Calculated properties

r2SCAN+rVV10 gives a surface Ta atom (bonded to 5 N, and to F of the adsorbate; 0.5 Å below the adsorbate-free surface's top heavy atom) beside reacted CF3 (split into CF2 (on Ta) and F (on Ta)) on uncovered, distorted (100) face of TaN in its cubic phase (coverage 0.65 per nm²) (remark: the thin slab distorts; the surface is metastable, as it has a lower form; other products may be lower) a shortest Ta–N bond of 2.16 angstrom, a maximum Ta–N bond length of 2.29 angstrom and a Ta–F bond length to the adsorbate of 1.91 angstrom.